DFT results

Si(100)-(2×1):H with one H bonded to each Si of every dimer, gain peak (mostly the antisymmetric C-H stretch of CH3 bonded to Al) in the infrared difference spectrum (after less before, reacting groups only, field normal to the surface, 20 cm-1 line width) of the step Si-H* + AlMe3 → Si-AlMe2* + CH4, slab model with a cell area of 1.2 nm² by r²SCAN+rVV10 (remark: the product may have lower forms) => harmonic wavenumber 3091 cm-1
(101) surface of α-cristobalite SiO₂ with 4.9 Q³ silanols/nm², band of the O-H stretch of OH bonded to Hf (the higher in wavenumber of 2 such; one mode per cell) at the reacting site after the step Hf-O-H* + SiCl4 → Hf-O-SiCl3* + HCl (earlier: HfCl4 binds at O-H and loses Cl as HCl, then H2O replaces the grafted group's Cl with OH, releasing HCl (three times)), slab model with a cell area of 1.6 nm² by r²SCAN+rVV10 (remark: such values missed their lab check in r2SCAN+rVV10; the product may have lower forms) => harmonic wavenumber 3862 cm-1, anharmonic wavenumber (Morse estimate) 3677 cm-1, harmonic wavenumber with D in place of H 2814 cm-1